| compound | system | method | remark | result |
|---|---|---|---|---|
| CdTe (cadmium telluride) | -2% biaxial strain parallel to (001) | SevenNet-0 (machine-learned potential) | - | lowest zone-center optical phonon frequency (negative if imaginary) 128.8 cm^-1 |
| cubic rhenium trioxide | [001] axis strained uniaxially by +1% | PBEsol | without LO-TO splitting | highest phonon wavenumber at q = 0 (without LO–TO splitting) 718 cm^-1 |